First-principles data

Compound & Symmetry & Theory & Result \\
\hline
MgCsAs & P6$_{3}$/mmc & HSEsol & formation energy -0.6 eV/atom \\
Cr$_{9}$Ba$_{12}$Sb$_{3}$O$_{34}$ & R3 & r2SCAN+U & density 6.00 g/cm³; energy above competing phases 10 meV/atom \\
LiScSi & F-43m & diffusion Monte Carlo on cohesion (with LDA's fixed nodes) & cohesive energy by diffusion Monte Carlo 3.69 eV per atom \\
Ir$_{5}$NiSc$_{2}$B$_{2}$ & P4/mbm & DFT (r2SCAN) & density 14.36 g/cm³; cohesive energy 6.82 eV/atom; states at Fermi level 0.38 per eV per atom \\